DFT results

According to r²SCAN+D3(BJ), C<sub>6</sub>H<sub>4</sub>ClNO<sub>2</sub> [P1] (pressurized to 6 GPa) (remark: without LO-TO splitting) has a top optical phonon of 3271 cm-1.
At the SevenNet-0 (machine-learned potential) level, O<sub>7</sub>PdY<sub>4</sub> [C2/m] (remark: without LO-TO splitting) shows a top optical phonon of 635 cm-1.
According to HSE, TaIr [Cmcm] (remark: without LO-TO splitting) has a top optical phonon of 181 cm-1.
At the SevenNet-l3i5 (machine-learned potential) level, Al<sub>2</sub>BaO<sub>8</sub>Zr<sub>2</sub> [P-3] (remark: without LO-TO splitting) shows a top optical phonon of 921 cm-1.